compound	space group	system	functional	remark	electron-capture cross section of the -3 charge state at room temperature, direct multiphonon process [cm²]	electron-capture cross section of the -3 charge state at 450 K, direct multiphonon process [cm²]	direct multiphonon electron capture coefficient at room temperature for the defect in charge state -3 [cm³/s]	thermal activation energy of σn near 300 K, electron capture at q = -3 [eV]
Si2N2O	Cmc21	Cr on Si's site, net spin 3 μB at charge -3 and 4 μB at charge -4	HSE06 + one-dimensional multiphonon theory	one charge is never the lowest (negative U); the same atoms are lower as another defect; the spin is unsure; an unsure charge correction; the repulsion is overstated; such values missed their lab check badly, and real capture can be far faster	4.8e-24	7.7e-23	8.3e-17	0.19